{"formula": "Sn2Pt2VY", "sg": "Pmn21, no. 31", "xc": "r2SCAN", "a-axis electron effective mass [m0]": 0.93, "electron mass parallel to the c-axis [m0]": 0.99, "electron effective mass along the b axis [m0]": 13}